First-principles data

Crystal  Space group  Theory  Remark  Total energy with respect to the P$\bar{3}$m1-ordered phase [meV per atom]
NbTiAlC  P63mc  DFT (LDA)  doubtful: it includes the strain energy of another functional's geometry  -23.56
Cu2CdSnO4  P-31m  PBEsol+U  doubtful: it includes the strain energy of another functional's geometry  -239.9
Zr$_{2}$CN  R$\bar{3}$m  RPBE  doubtful: it includes the strain energy of another functional's geometry  -30.81
ZnMg$_{2}$O$_{3}$  P$\bar{6}$m2  BLYP+D3  doubtful: it includes the strain energy of another functional's geometry  -3.842